Calculated properties

crystal & system & method & remark & overall energy barrier for the domain wall to pass the defect, easier direction [eV] & overall energy barrier for the domain wall to pass the defect, harder direction [eV] \\
\hline
lanthanum substituted on the hafnium site at the 180° domain wall on (010) in ferroelectric Pca2_1 HfO2 & tetragonal pattern retained, polar layers in registry, +1% biaxial strain perpendicular to the polar axis, charge state -1, defect at fractional (0, 0, 0) of the non-polar parent, 53 Å² of wall area per defect, wall motion with oxygen remaining inside its cation tetrahedron & LDA on r2SCAN+rVV10 geometries & not checked against measurements; uncorrected for its images' field, which can attract the wall & 0.527 & 0.642 \\
nitrogen substituted on the oxygen site at the 180° domain wall on (010) in ferroelectric Pca2_1 ZrO2 & same tetragonal distortion in both domains, no polar-layer offset, q = -1, defect at nonpolar parent coordinates (0.25, 0.75, 0.25), 3-coordinate O site, 54 Å² of DW per defect, DW motion without O leaving its cation tetrahedron & r2SCAN+rVV10 & not checked against measurements; the wall slides freely from some places; uncorrected for its images' field, which can attract the wall & 0.457 & 0.468 \\
nitrogen substituted on the oxygen site at the 180° domain wall on (010) in ferroelectric Pca2_1 Hf0.5Zr0.5O2 & with the tetragonal pattern kept and the polar layers in register, cations ordered in planes that alternate along c, at -1% biaxial strain across the polar axis, charge -1, defect at (0.25, 0.75, 0.25) of the non-polar parent's cell, 3-fold O site, one defect per 53 Å² of wall, wall moving with oxygen staying in its cation tetrahedron & PBEsol on r2SCAN+rVV10 geometries & not checked against measurements; the wall slides freely from some places; uncorrected for its images' field, which can attract the wall & 0.463 & 0.495 \\